{"formula": "Zn/Ti co-doped rocksalt GaN with 8.33% Zn and 8.33% Ti on the cation sites", "case": "stress-free, one quasi-random Ga40Zn4Ti4N48 cell", "xc": "r2SCAN+rVV10", "remark": "this method missed its lab check", "energy relative to the wurtzite phase [meV per formula unit]": 715.4}